Simulation summary

Within r²SCAN+rVV10, a t-ZrO₂ (101) slab in vacuum (P42/nmc, 6 cation layers) (indexed on a 3.6 × 3.6 × 5.2 Å cell, with 2 H2O taken up on each face, doped with 2 Gd for Zr and 1 O vacancy per 45 Å² cell, dopants in the outermost cation layer) (remark: not checked against measurements) is found to have a ⟨ECoN⟩ of Gd of 6.8, a ⟨d_bond⟩ of Gd of 2.323 Å, a mean QTAIM charge of Gd of 2.13 e, a closest Gd···Gd contact distance of 3.58 Å, a shortest Gd–vacancy distance d(Gd–V_O) of 2.20 Å and an average change in bond vectors far from the dopants of 0.01 Å. a slab model of the monoclinic Hf₀.₅Zr₀.₅O₂ (111) surface (P21/c, free-standing, 6 cation layers) (Gd-doped on Hf sites, 2 Gd and 1 O vacancy per 49 Å² cell, Hf and Zr alternating by plane, bare, dopants in the second cation layer) was studied in r²SCAN+rVV10 (remark: not checked against measurements), where its ⟨ECoN⟩ of Gd equals 6.7, its ⟨d_bond⟩ of Gd equals 2.326 Å, its mean QTAIM charge of Gd equals 2.13 e, its closest Gd···Gd contact distance equals 3.57 Å, its shortest Gd–vacancy distance d(Gd–V_O) equals 3.54 Å and its average change in bond vectors far from the dopants equals 0.05 Å.